Calculated properties

## one Co adatom on F/Si(100)-(2×1) with F–Si–Si–F dimers, including any reaction with the surface
r²SCAN+rVV10 results
remark: this method missed its lab check; an atom lies within the surface; it reacts with the surface, and a lower structure may well be missing
−E_ads, relative to the free atom (positive for stable adsorption): 3.79 eV